Calculated properties

crystal, system, functional, remark, oxygen-17 quadrupolar coupling C_Q [MHz], EFG asymmetry parameter η
a-InGaZnO₄ cooled at a rate of 270 × 10¹² K/s, "O atom (bonded to 2 In, 1 Ga and 1 Zn; 2.59 Å from the defect) at an O vacancy holding one H (charge +1; as H on metal; the missing O was bonded to 2 In and 2 Zn; nearest metals Zn at 1.8 Å, Zn at 1.8 Å, In at 2.6 Å, In at 2.7 Å and Ga at 2.8 Å)", r2SCAN, such values missed their lab check; a learned potential made the glass, 3.02, 0.06